{"compound": "HfSi3O8", "space_group": "C2/m", "system": "+1.5% shear strain between [010] and [100]", "method": "HSE06@PBE", "computed direct band gap [eV]": 5.511}
{"compound": "PbNb2O6", "space_group": "R3", "system": "+1% biaxial strain in the (0001) plane", "method": "DFT (PBEsol)", "computed direct band gap [eV]": 2.688}
{"compound": "K2Te", "space_group": "Fm-3m", "method": "AM05", "computed direct band gap [eV]": 2.318}
{"compound": "tetragonal Tl₂ClBr", "space_group": "#123", "method": "GW (G0W0@PBE)", "computed direct band gap [eV]": 3.273}